Simulation summary

TaNb3As4P4 (P1) / HSE06 / ΔE_f -0.73 eV per atom
CuGe4SSe4 (R3m) / LDA (remark: doubtful: it includes the strain energy of another functional's geometry) / ΔE_f -0.22 eV per atom
MgZn2Hg3Se4Te2 (Cm) / PBEsol / ΔE_f -0.46 eV per atom
PdCd2 (P-3m1) / LDA / ΔE_f -0.17 eV per atom
BaSrLa2Se6 (Cm) / LDA (remark: doubtful: it includes the strain energy of another functional's geometry) / ΔE_f -1.68 eV per atom
W3NbC4 (Amm2) / r2SCAN+SOC / ΔE_f -0.21 eV per atom
TiNiGa (P-62m) / HSE06 / ΔE_f -0.58 eV per atom
CsAuZnSe2 (Cmme) / rev-vdW-DF2 / ΔE_f -0.73 eV per atom
Pd2GaAl2 (P-3m1) / TM / ΔE_f -0.63 eV per atom
Ti3AuN (Pm-3m) / MS1 / ΔE_f -1.14 eV per atom
Fe2Pd3Au (P4/mmm) / r2SCAN+rVV10 / ΔE_f -0.13 eV per atom
Ta4Nb7Mo (I4/mmm) / PBEsol / ΔE_f -0.02 eV per atom
ScBi2AsSe4Te2 (Cm) / rVV10 / ΔE_f -0.51 eV per atom
Sc4Ga3N7 (R3m) / LDA (remark: doubtful: it includes the strain energy of another functional's geometry) / ΔE_f -1.50 eV per atom
InAl3PSb3 (R3m) / PET-MAD-S 1.6 (machine-learned potential) / ΔE_f -0.30 eV per atom
K2InBiI4Br2 (P1) / PBEsol / ΔE_f -1.10 eV per atom